interstitial C at the coincidence interface of C54 TiSi2(001) with two sheets of graphene, one solute atom per 0.59 nm², matched at 1:4 surface cells, rotated by 0.1°, graphene strained by -2.8% and -3.4%, with a the shortest axis and c the longest
functional: r2SCAN+rVV10
remark: the same calculation in r2SCAN missed its lab check; an idealized interface, with no sites tried inside the graphene; may not be fully relaxed
Rice-Wang embrittlement energy per solute atom, signed negative for embrittlers and positive for cohesion enhancers, solute ending up on the TiSi2 fracture surface: -0.28 eV
change in ideal work of separation per unit area on solute segregation, solute remaining on the TiSi2 surface: -0.08 J/m²

P at the fcc Rh Σ9 (114)[1-10] symmetric tilt GB, areal solute density 1/1.23 nm⁻²
functional: r2SCAN
remark: only its sign was checked against measurements; the host has moments that may be an artifact; the fracture surfaces are metastable
ΔW_sep per solute atom (Rice-Wang), as-cleaved solute site, negative for embrittlement: -0.77 eV
Δ(2γ_int), solute left at its as-cleaved site: -0.10 J/m²

S substituting for Ti at the (113) twin boundary in C54 TiSi2, one solute atom per 0.72 nm², with a the shortest axis and c the longest
functional: r2SCAN
remark: not checked against measurements; the fracture surfaces are metastable
Rice-Wang change in work of separation per solute atom, solute at its most stable site on either fracture surface (negative if embrittling): -2.55 eV
change in work of separation per area, solute in the most favourable surface site on either side of the fracture: -0.57 J/m²
segregation energy at the free surface for the solute in its preferred site on either fracture surface, zero at a substitutional site in bulk TiSi2 (negative = segregates): -4.84 eV

P substituting for Ni at the Σ3 (112)[1-10] symmetric tilt grain boundary in CsCl-type NiAl, one solute atom per 0.80 nm²
functional: RPBE
remark: not checked against measurements
Rice-Wang change in work of separation per solute atom, solute at its most stable site on either fracture surface (negative if embrittling): -2.09 eV

S-for-Si substitution at the Σ5 (210)[001] STGB of fluorite NiSi2, areal solute density 1/1.30 nm⁻²
functional: PBEsol
remark: not checked against measurements; the cut leaves faces that lie above the crystal's plain ones
Rice-Wang change in work of separation per solute atom, solute at its most stable site on either fracture surface (negative if embrittling): -1.64 eV

manganese at the coincidence-lattice interface of copper (111) with the nitrogen-terminated (0001) face of WC-type TaN, 0.66 nm² of interface per solute atom, surface cell ratio 4:3, relative rotation 30°, residual TaN strain -0.6% / -0.6%
functional: RPBE
remark: the same calculation in r2SCAN missed its lab check; an idealized interface, with no sites tried inside the TaN; the fracture surfaces are metastable
Rice-Wang embrittlement energy per solute atom, signed negative for embrittlers and positive for cohesion enhancers, solute ending up on the TaN fracture surface: -0.22 eV

P at the coincidence-lattice interface between Rh(111) and Si-terminated 3C-SiC(111), 0.75 nm² of interface per solute atom, surface cell ratio 4:3, relative rotation 30°, residual SiC strain 0.7% / 0.7%
functional: RPBE
remark: the same calculation in r2SCAN missed its lab check; an idealized interface, with no sites tried inside the SiC; the conductor would break within itself first; includes a transfer of charge that parted faces wouldn't have
Rice-Wang embrittlement energy per solute atom, signed negative for embrittlers and positive for cohesion enhancers, solute ending up on the SiC fracture surface: -1.30 eV

interstitial N at the metastable form of the coincidence interface of C54 TiSi2(001) with N-terminated wurtzite AlN(000-1), one solute in every 0.79 nm², 4:9 surface cells coincident, 0.1° twist, AlN lattice strained by 2.5% and 1.9%, axes ordered from a (shortest) to c (longest)
functional: RPBE
remark: the same calculation in r2SCAN missed its lab check; an idealized interface, with no sites tried inside the AlN; the clean interface may be only metastable; the conductor would break within itself first; includes a transfer of charge that parted faces wouldn't have
Rice-Wang embrittlement energy per solute atom, signed negative for embrittlers and positive for cohesion enhancers, solute ending up on the AlN fracture surface: 0.70 eV